Within MS2, SrSnSi2 [#123] (at a pressure of 0.5 GPa) (remark: doubtful) is found to have a mean Fermi velocity of 6.423 10⁵ m/s.